DFT results

Task: estimate the HSE06+D3 result for Ge4Ga4Bi4Se3S (space group P3m1).
Answer: mixing energy relative to GeGaBiSe and GeGaBiS in the P3m1 structure -0.725 meV/atom

Q: What does HSE06+D3 give for Ge4Ga4Bi4SeS3 (space group P3m1)?
A: The mixing energy relative to GeGaBiSe and GeGaBiS in the P3m1 structure is -0.762 meV/atom.

Q: What does r2SCAN+D3(BJ) give for Ge2Ga2Bi2SeS (space group Pm)?
A: The mixing energy relative to GeGaBiSe and GeGaBiS in the P3m1 structure is -0.942 meV/atom.